Task: estimate the transition-state theory on HSE06-D3(BJ)//r2SCAN+rVV10 result for bis(ethylcyclopentadienyl)ruthenium adsorbed on a full inhibitor layer of CF3COOH (bound by CF3COOH + OH* → C2O2F3* + H2O; 3.4 per nm²) on amorphous SiO2 with 4.1 OH per nm² (1.45 nm² cell, gas at 10 Pa) (remark: not checked against measurements; crowded by its periodic images; one patch of a glass that a learned potential made; the slab has a lower form; with estimated vibrations).
Answer: common logarithm of the fraction of sites occupied by the intact molecule at equilibrium at 250 °C, disregarding reactions -8.6

Q: What does transition-state theory on HSE06-D3(BJ)//r2SCAN+rVV10 give for tetrakis(dimethylamido)molybdenum adsorbed on amorphous Si3N4 surface with 4.3 NH2 nm⁻² and 4.3 NH nm⁻² (A = 1.16 nm², P = 10 Pa) (remark: not checked against measurements; one patch of a glass that a learned potential made; the reference surface relaxed to a lower form; the slab has a lower form)?
A: The common logarithm of the fraction of sites occupied by the intact molecule at equilibrium at 250 °C, disregarding reactions is -5.9.

Task: estimate the transition-state theory on r2SCAN+rVV10 result for (cyclopentadienyl)trimethoxohafnium adsorbed on a full inhibitor layer of acetic acid (bound by AcOH → C2H3O2* + ½ H2; 7.4 per nm²), less one molecule per cell, on clean (110) surface of tungsten (A = 1.48 nm², P = 10 Pa) (remark: not checked against measurements; with estimated vibrations).
Answer: common logarithm of the fraction of sites occupied by the intact molecule at equilibrium at 250 °C, disregarding reactions -11.1